Calculated properties

Calculations on a surface Ir atom (bonded to O and 9 Ir, and to Si of the adsorbate; 1.2 Å below the adsorbate-free surface's top heavy atom) beside intact adsorbed SiBr4 on Ir(111)-(2×2) with 0.25 ML of O in fcc sites (coverage 0.98 × 10¹⁴ cm⁻²) with RPBE ΔSCF on r2SCAN+rVV10 geometries (remark: its lab check passed, but had no case like this; at best metastable, as a reacted form is lower) yield a BE(Ir 4f7/2) relative to the Fermi edge with single-line experimental calibration of 60.61 eV and a ΔBE(Ir 4f7/2) vs. the substrate peak of -0.20 eV.